Simulation summary

formula	case	theory	remark	isotropic hyperfine constant a(²⁹Si) [MHz]	anisotropic ²⁹Si hyperfine constant b (A∥ = a + 2b) [MHz]
diamond cubic Si	Sc substitutional, charge 0, spin 1/2, about Cs symmetry, nucleus: Si with 4 Si at 2.35 to 2.36 Å, 5.56 Å from the atom with the most spin, mean of 3 alike	r²SCAN on HSE06 geometries	sensitive to the k-mesh; the isotropic part lacks core polarization	-15.9	-2.89